We ran r2SCAN+rVV10 on PbZrF8 [Pc] and found that its weight fraction released as F2 in the first step is 4.2 %.